At the r²SCAN level, Ru50Zr50, amorphous phase (non-spin-polarized DFT, bonding tolerance of 0.45 Å on the covalent radii sum) (remark: a learned potential made the glass) shows a partial coordination number of Ru around Ru of 4.16, a mean number of Zr neighbours of Ru of 7.17, a mean number of Ru neighbours of Zr of 7.17 and a partial coordination number of Zr around Zr of 7.27.